First-principles data

Q: What does PBE+D3(BJ) give for an ultrathin sheet of AlCl3 (C2/m) (N = 2 layers)?
A: The average nearest-neighbor distance is 2.332 Å, the out-of-plane distance between the outermost atoms is 8.584 Å and the mean interlayer distance is 5.906 Å.

Task: estimate the PBEsol+D3(BJ) result for an ultrathin sheet of Ga$_2$SeS (P-3m1, no. 164) (thickness of 3 layers) (remark: doubtful).
Answer: electron affinity (EA) 4.09 eV

Q: What does PBEsol+U give for La4CrWO12 (Amm2) (remark: doubtful: it includes the strain energy of another functional's geometry)?
A: The E$_{mix}$ (ref. La$_2$CrO$_6$ and La$_2$WO$_6$, both I-42m) is 6.365 meV per atom.

Task: estimate the PBEsol result for a slab model of the (110) surface of NiFe (roughly 10 Å in thickness, outermost Fe sites occupied by Mn).
Answer: density of states within about 0.2 eV of the Fermi energy 0.822 states/eV per atom and largest atomic spin magnetic moment 3.708 μ_B